PBEsol ΔSCF on r2SCAN+rVV10 geometries run on clean RuAl(110), S atom (bonded to 2 Ru and Al of the surface) of adsorbed atomic S, areal coverage of 1.00 per square nanometer (remark: its lab check passed, but had no case like this) finished: Fermi-referenced S 2p3/2 XPS binding energy calibrated to a single measured peak = 161.49 eV
ωB97M-V//r2SCAN+rVV10 run on GaAs(110), with one OH on each top Ga and one H on each top As, etch step *AsH + HF(g) → F (on 1 Ga) + *AsH-H (HF splitting its H-F bond), 1.35 nm² cell (remark: not checked against measurements; a higher saddle may lie on the way; the surface is metastable, as it has a lower form) finished: activation energy E_a, referenced to the adsorbed state = 1.67 eV, saddle-point energy relative to the separated reactants = 0.87 eV, reverse barrier = 0.81 eV
rev-vdW-DF2//r2SCAN+rVV10 run on clean silicon (001) surface with a 2×1 reconstruction, reaction AsH2C(CH3)3(g) → AsHC(CH3)3* + H* (dissociative adsorption; AsHC(CH3)3 goes to the Si atom and H to the Ge atom) at neighbouring atoms of two dimers in one row (bare Si and bare Ge), in-plane supercell area 2.36 nm² (remark: not checked against measurements) finished: adsorption energy of the reactant before it reacts (negative values mean binding) = -1.27 eV
scalar-relativistic r2SCAN run on neutral Cr atom interacting with a neutral La atom in vacuum, spin treatment: unrestricted, state: lowest found finished: number of excess majority-spin electrons at a distance of 0.3 Å = 1, number of excess majority-spin electrons at a distance of 0.35 Å = 1, number of excess majority-spin electrons at a distance of 0.45 Å = 1, number of excess majority-spin electrons at a distance of 0.5 Å = 1, number of excess majority-spin electrons at a distance of 0.6 Å = 1, number of excess majority-spin electrons at a distance of 0.7 Å = 1
DFT-PBEsol run on Ge(100)-(2×1) with 0.5 ML OH and 0.5 ML H (one of each on every dimer, OH all on one side of the row), band of the umbrella of CH3 bonded to C (mixed with the wag of CH2 bonded to C and N; 3 modes per cell) at the reacting site after the step O-H* + Hf(NEtMe)4 → O-Hf(NEtMe)3* + HNEtMe, 1.3 nm² per periodic cell (remark: the product may have lower forms) finished: harmonic vibrational frequency (intensity-weighted average) = 1332 cm⁻¹
r2SCAN-D4/SMD//B3LYP-D4 run on aqueous cleavage of the Si-O bond of Si(OH)-O at a corner of the prism Si6O9, on the edge between its two triangles, whose other corners bear H (a cluster model of SiO2) by H3PO4, with 3 extra explicit water molecules and 1 M etchant, via an associative route other than the lowest route identified (remark: this method missed its lab check) finished: largest free energy barrier at 25 °C measured from the reactants or any preceding minimum = 81.7 kJ mol⁻¹
r2SCAN+rVV10 run on MFM capacitor at V = 0 (film: Pca21 ZrO₂ (001), both electrodes: Mo (110)), 8 cation planes thick, bcc Mo strained to fit the film, abrupt single-domain model, polarization counted from cubic fluorite, planes counted from the interface that the polarization points away from (remark: not checked against measurements) finished: out-of-plane polar cation–anion displacement δ_z in cation plane 2 = 0.27 Å, out-of-plane polar cation–anion displacement δ_z in cation plane 3 = 0.28 Å, out-of-plane polar cation–anion displacement δ_z in cation plane 4 = 0.29 Å, out-of-plane polar cation–anion displacement δ_z in cation plane 5 = 0.29 Å, out-of-plane polar cation–anion displacement δ_z in cation plane 6 = 0.29 Å, out-of-plane polar cation–anion displacement δ_z in cation plane 7 = 0.29 Å
r2SCAN+rVV10 run on β-Si₃N₄(0001) (NH₂: 6.0 nm⁻², NH: 6.0 nm⁻²), band of the C-C stretch of CH bonded to two C and Hf (mixed with the bend of CH bonded to two C and Hf; the 2nd highest in wavenumber of 3 such; 6 modes per cell) at the reacting site after the step N-H* + Hf(MeCp)2Me(OMe) → N-Hf(MeCp)2(OMe)* + CH4, 1.5 nm² per periodic cell (remark: the product may have lower forms) finished: avg. bond length (stretching bonds) = 1.414 Å, axial component of the bond's Cartesian interatomic force constant = 29.3 eV/Å², assigned motion's contribution to the vibrational band = 52 %